Calculated properties

## Ge-Ge bond cleavage by F⁻ in the germanium cluster model Ge(GeH3)(OH)F-GeH3 in water, associative attack at 1 molar etchant, with 3 more water molecules included explicitly
r2SCAN-D4/SMD//B3LYP-D4 results
remark: this method missed its lab check
relative free energy of the product complex (PC) at 25 °C, with the sum of the isolated reactants set to zero: 0.1 kJ/mol

## the aqueous cleavage of the Ge-Ge bond of Ge(OGeH3)3-GeH3 (a cluster model of germanium under its native oxide) by HF, 3 further explicit waters, etchant at 1 mol/L, associative path
PBE0-D3(BJ)/SMD//B3LYP-D4 results
remark: this method missed its lab check
relative free energy of the product complex (PC) at 25 °C, with the sum of the isolated reactants set to zero: 31.7 kJ/mol

## aqueous cleavage of the Si-H bond of SiH2(NH2)-H (a cluster model of hydrogen-rich nitride or polysilazane) by HF, associative attack at 1 molar etchant, with 3 more water molecules included explicitly
r2SCAN-D4/SMD//B3LYP-D4 results
remark: this method missed its lab check
relative free energy of the product complex (PC) at 25 °C, with the sum of the isolated reactants set to zero: -129.8 kJ/mol

## Si-Ge bond oxidation in SiGe (modeled as a SiF3-Ge(GeH3)3 cluster) by peracetic acid (PAA) in aqueous solution, stepwise oxidation mechanism, 3 additional explicit waters, etchant concentration 1 mol/L
LC-ωPBE-D3(BJ)/SMD//B3LYP-D4 results
remark: this method missed its lab check
relative free energy of the product complex (PC) at 25 °C, with the sum of the isolated reactants set to zero: -440.5 kJ/mol

## the aqueous oxidation of the Si-Ge bond of SiH(GeH3)(OH)-GeH3 (a cluster model of SiGe) by H2SO5, 3 further explicit waters, etchant at 1 mol/L, its parts already together, multistep oxidation
r2SCAN-D4/SMD//B3LYP-D4 results
remark: this method missed its lab check
relative free energy of the product complex (PC) at 25 °C, with the sum of the isolated reactants set to zero: -433.8 kJ/mol